[r2SCAN+rVV10] MoS2(0001) (R3m)/Zn2SnO4(101) (Imma) [spinel (111)]: ideal work of separation (W_sep) = 0.695 J/m^2, closest atomic contact across the interface = 2.45 Å, interfacial dipole = -0.346 eV
[r2SCAN+rVV10 with HSE06 band edges] ZrGe(001) (Pnma)/MnTe(10-10) (P63/mmc) (remark: this method failed a lab check: a barrier's change between two metals on one substrate): Schottky barrier Φn = 0.519 eV, Schottky barrier Φp = 0.546 eV
[r2SCAN+rVV10 with HSE06 band edges] R-3m PdCoO2(0001) on Fd-3m ZnAl2O4(111) (remark: this method failed a lab check: a barrier's change between two metals on one substrate): Schottky barrier Φn = 2.39 eV, Schottky barrier Φp = 3.65 eV
[r2SCAN+rVV10] Tm(10-10) (P63/mmc)/LaCuO2(01-12) (R-3m): closest atomic contact across the interface = 2.11 Å, interfacial dipole = 1.42 eV
[r2SCAN+rVV10] TbMg(110) (Pm-3m)/LiO(11-20) (P63/mmc) (remark: this method failed a lab check: work of separation): ideal work of separation (W_sep) = 9.47 J/m^2
[DFT (r2SCAN)] MgGeP2 (space group I-42d): B0 = 71 GPa
[r2SCAN+rVV10] CuAu3(100) (Pm-3m)/BeO(10-10) (P63mc): closest atomic contact across the interface = 2.13 Å, interfacial dipole = 0.612 eV
[DFT (r2SCAN)] SrZn2O3 (space group Cmc21, no. 36): volume per atom = 14.2 Å^3/atom